Compound & Space group & Method & Remark & Result \\
\hline
BaBi$_2$OSr$_3$ & I4mm & r2SCAN+SOC & The undoped crystal's own electrons and holes change the coefficient by 10 μV/K or more up to 10¹⁹ per cm³ at 900 K, and the second set's often at heavier doping and lower temperature too. Those values hang on the gap, and on giving electrons and holes the same relaxation time. r2SCAN usually makes a gap too narrow. HSE06 gives these bands a gap of 0.68 eV & n$_i$ at room temperature 1.2e+14 cm^-3; n$_i$ at 600 K 7.9e+16 cm^-3; n$_i$ at 900 K 9.7e+17 cm^-3 \\
RuSiTi & Pnma & r2SCAN+SOC & The undoped crystal's own electrons and holes change the coefficient by 10 μV/K or more up to 10²¹ per cm³ at 300 K, up to 10²¹ at 600 K and up to 10²¹ at 900 K, and the second set's often at heavier doping and lower temperature too. Those values, of which some even have their sign reversed, hang on the overlap, and on giving electrons and holes the same relaxation time. HSE06 gives these bands no gap & n$_i$ at room temperature 6.2e+20 cm^-3; n$_i$ at 600 K 8.2e+20 cm^-3; n$_i$ at 900 K 1.2e+21 cm^-3 \\
AsCdGePSn & P1 & r2SCAN+SOC & The undoped crystal's own electrons and holes change the coefficient by 10 μV/K or more up to 10²⁰ per cm³ at 300 K, up to 10²⁰ at 600 K and up to 10²⁰ at 900 K, and the second set's often at heavier doping and lower temperature too. Those values, of which some even have their sign reversed, hang on the overlap, and on giving electrons and holes the same relaxation time. r2SCAN can close a real gap. HSE06 gives these bands a gap of 0.04 eV & n$_i$ at room temperature 4.5e+19 cm^-3; n$_i$ at 600 K 6.8e+19 cm^-3; n$_i$ at 900 K 1e+20 cm^-3 \\
KP & P212121 & HSE06+SOC & - & n$_i$ at 900 K 2e+15 cm^-3 \\
O$_4$PdS & C2/c & r2SCAN+SOC & The undoped crystal's own electrons and holes change the coefficient by 10 μV/K or more up to 10¹⁸ per cm³ at 900 K, and the second set's often at heavier doping and lower temperature too. Those values hang on the gap, and on giving electrons and holes the same relaxation time. r2SCAN usually makes a gap too narrow. HSE06 gives these bands a gap of 3.15 eV; The holes are so heavy that they may hop rather than move in bands, which the calculation assumes & n$_i$ at 900 K 1.8e+17 cm^-3 \\
Ba2TiSe2S2 & I4/mmm & r2SCAN+SOC & The undoped crystal's own electrons and holes change the coefficient by 10 μV/K or more up to 10²⁰ per cm³ at 300 K, up to 10²⁰ at 600 K and up to 10²¹ at 900 K, and the second set's often at heavier doping and lower temperature too. Those values, of which some even have their sign reversed, hang on the gap, and on giving electrons and holes the same relaxation time. r2SCAN can close a real gap. HSE06 gives these bands a gap of 0.36 eV & n$_i$ at room temperature 1.7e+19 cm^-3; n$_i$ at 600 K 4.6e+19 cm^-3; n$_i$ at 900 K 9.4e+19 cm^-3 \\
Cu$_2$MgSSiTe$_3$ & Cm & HSE06+SOC & - & n$_i$ at 900 K 2.4e+15 cm^-3 \\
Pb$_7$SnTe$_8$ & Fm$\bar{3}$m & HSE06+SOC & - & n$_i$ at room temperature 7.7e+17 cm^-3; n$_i$ at 600 K 3.1e+18 cm^-3; n$_i$ at 900 K 1e+19 cm^-3 \\
MgZnSi2P4 & I-4 & r2SCAN+SOC & - & n$_i$ at 900 K 3e+15 cm^-3 \\
Bi$_2$S$_2$Se & Immm & r2SCAN+SOC & The undoped crystal's own electrons and holes change the coefficient by 10 μV/K or more up to 10¹⁹ per cm³ at 600 K and up to 10²⁰ at 900 K, and the second set's often at heavier doping and lower temperature too. Those values, of which some even have their sign reversed, hang on the gap, and on giving electrons and holes the same relaxation time. r2SCAN usually makes a gap too narrow. HSE06 gives these bands a gap of 0.41 eV & n$_i$ at room temperature 1.9e+16 cm^-3; n$_i$ at 600 K 1.9e+18 cm^-3; n$_i$ at 900 K 1.3e+19 cm^-3 \\
Ag$_2$GeS$_4$Sn & Pmn2$_1$ & r2SCAN+SOC & - & n$_i$ at 900 K 6.5e+15 cm^-3 \\
AlCuLa$_2$S$_5$ & Cmc2$_1$ & HSE06+SOC & - & n$_i$ at 900 K 7.5e+14 cm^-3 \\
Bi$_2$SSe$_2$ & R3m & r2SCAN+SOC & The undoped crystal's own electrons and holes change the coefficient by 10 μV/K or more up to 10¹⁸ per cm³ at 300 K, up to 10¹⁹ at 600 K and up to 10²⁰ at 900 K, and the second set's often at heavier doping and lower temperature too. Those values, of which some even have their sign reversed, hang on the gap, and on giving electrons and holes the same relaxation time. r2SCAN usually makes a gap too narrow. HSE06 gives these bands a gap of 0.38 eV & n$_i$ at room temperature 5.8e+16 cm^-3; n$_i$ at 600 K 2.4e+18 cm^-3; n$_i$ at 900 K 1.3e+19 cm^-3 \\
cubic Bi$_2$Pt & - & r2SCAN+SOC & The undoped crystal's own electrons and holes change the coefficient by 10 μV/K or more up to 10²¹ per cm³ at 300 K, up to 10²¹ at 600 K and up to 10²¹ at 900 K, and the second set's often at heavier doping and lower temperature too. Those values hang on the overlap, and on giving electrons and holes the same relaxation time. HSE06 gives these bands no gap & n$_i$ at room temperature 3.6e+20 cm^-3; n$_i$ at 600 K 4.5e+20 cm^-3; n$_i$ at 900 K 5.9e+20 cm^-3 \\
Cd2Sn2As3P & C2 & HSE06+SOC & - & n$_i$ at room temperature 6.9e+13 cm^-3; n$_i$ at 600 K 3.5e+16 cm^-3; n$_i$ at 900 K 4e+17 cm^-3 \\
YMoN3 & P21/m & r2SCAN+SOC & - & n$_i$ at 900 K 2.1e+16 cm^-3 \\
CdCu$_2$S$_2$Se$_2$Si & C2 & r2SCAN+SOC & The undoped crystal's own electrons and holes change the coefficient by 10 μV/K or more up to 10¹⁸ per cm³ at 900 K, and the second set's often at heavier doping and lower temperature too. Those values hang on the gap, and on giving electrons and holes the same relaxation time. r2SCAN usually makes a gap too narrow. HSE06 gives these bands a gap of 1.85 eV & n$_i$ at 600 K 1.2e+15 cm^-3; n$_i$ at 900 K 8.4e+16 cm^-3 \\
Mg$_3$O$_{11}$Ta$_6$ & P$\bar{3}$m1 & HSE06+SOC & - & n$_i$ at 600 K 3.2e+15 cm^-3; n$_i$ at 900 K 2.8e+17 cm^-3 \\
As$_3$BiGa$_4$ & Amm2 & HSE06+SOC & - & n$_i$ at room temperature 1.3e+18 cm^-3; n$_i$ at 600 K 5.8e+18 cm^-3; n$_i$ at 900 K 1.3e+19 cm^-3 \\
K2SiAs2 & Ibam & r2SCAN+SOC & - & n$_i$ at 900 K 5.9e+16 cm^-3 \\
Cu(C$_4$H$_4$N$_2$)(SCN) & P2$_1$ & r2SCAN+SOC & - & n$_i$ at 900 K 1.7e+17 cm^-3 \\
AsGe$_2$P$_3$Zn$_2$ & C2 & HSE06+SOC & - & n$_i$ at 900 K 1.6e+15 cm^-3 \\
AsMgPSi & Cc & HSE06+SOC & - & n$_i$ at 900 K 4.2e+14 cm^-3 \\
Cd$_2$HgO$_3$ & R$\bar{3}$m & HSE06+SOC & - & n$_i$ at 900 K 2.8e+16 cm^-3 \\